Computed values

[HSE] BaMg2P2 (P-3m1): theoretical least direct gap = 2.50 eV, density = 3.29 g/cm³, energy above competing phases = -117 meV/atom
[HSE] Li2O3Ti (Immm): theoretical least direct gap = 4.05 eV, density = 3.57 g/cm³, energy above competing phases = 22 meV/atom; vs measured: Li2O3Ti (C2/c): density 3.43 g/cm³
[HSE] InN17P10 (Cm): theoretical least direct gap = 3.81 eV, density = 3.15 g/cm³, energy above competing phases = 39 meV/atom
[HSE] 4H-CSi: theoretical least direct gap = 4.38 eV, density = 3.24 g/cm³, energy above competing phases = -276 meV/atom; vs measured: density 3.22 g/cm³ (4H, 298 K, from lattice parameters); CSi (cubic, F-43m): smallest direct gap 6.0 eV (300 K)
[r2SCAN+rVV10] Se3SnZn (P2221): theoretical least direct gap = 1.35 eV
[HSE] BiLiSe2 (P3m1): theoretical least direct gap = 2.03 eV
[HSE06+D3] SnGeSe2 (R3m): theoretical least direct gap = 1.11 eV, density = 5.88 g/cm³, energy above competing phases = 57 meV/atom
[r2SCAN+U] Ti2O3 (Pca21): theoretical least direct gap = 0.89 eV
[HSE] CsAlTiO4 (Pna21): theoretical least direct gap = 6.37 eV
[r2SCANh] LiGaTi2O6 (R3): theoretical least direct gap = 4.79 eV, theoretical band gap with spin-orbit coupling = 4.57 eV, density = 4.54 g/cm³, energy above competing phases = 41 meV/atom
[HSE] Ga2Ge3O9 (Cm): theoretical least direct gap = 3.74 eV, theoretical band gap with spin-orbit coupling = 3.70 eV, density = 5.63 g/cm³, energy above competing phases = 28 meV/atom
[HSE] B3BeLaO7 (Pc): theoretical least direct gap = 7.52 eV
[r2SCAN+U] TlCuO (I-4m2): theoretical least direct gap = 1.32 eV, theoretical band gap with spin-orbit coupling = 1.00 eV
[HSE] Dy4HfLiMgO12Ta (P-1) (remark: 4f levels left out): theoretical least direct gap = 5.74 eV
[r²SCAN] Be3MgO4 (P-43m): theoretical least direct gap = 6.56 eV
[HSE] GaAl3As4 (P-43m): theoretical least direct gap = 2.09 eV, theoretical band gap with spin-orbit coupling = 1.82 eV; vs measured: Ga0.25Al0.75As (alloy, F-43m): smallest direct gap 2.42 eV (300 K, Schottky barrier photoresponse), band gap 2.0 eV (300 K, indirect, Schottky barrier photoresponse)
[HSE] Ru3Si4Zn (P-4n2): theoretical least direct gap = 0.90 eV, density = 7.47 g/cm³, energy above competing phases = 70 meV/atom
[HSE] GaSbTe3Zn3 (Pmm2): theoretical least direct gap = 1.70 eV, theoretical band gap with spin-orbit coupling = 1.35 eV
[HSE] O5Sc2Zn2 (R3m): theoretical least direct gap = 4.26 eV
[HSE] BaRbSe3Y (C2/m): theoretical least direct gap = 3.07 eV
[r²SCAN] FeRuSiTi (F-43m): theoretical least direct gap = 0.72 eV
[r2SCAN+U] F4FeTl (P21/m): theoretical least direct gap = 2.94 eV, theoretical band gap with spin-orbit coupling = 2.93 eV
[HSE] AgGaP4Sn2 (I-4): theoretical least direct gap = 0.85 eV, theoretical band gap with spin-orbit coupling = 0.83 eV
[HSE] tetragonal MoO4Sr: theoretical least direct gap = 5.25 eV